DFT results

With GGA-PBE, we obtain for the (100) surface of Si3CGe2 (I-4m2) (3.7 Å film, hydrogen-capped) an electron affinity (EA) of 3.24 eV.

Calculations on β-MoB (Cmcm) with r2SCAN+rVV10 yield a N(E) within ~0.2 eV of E$_{F}$ of 0.424 states/eV per atom and an avg. Fermi velocity v$_{F}$ of 6.081 10⁵ m/s.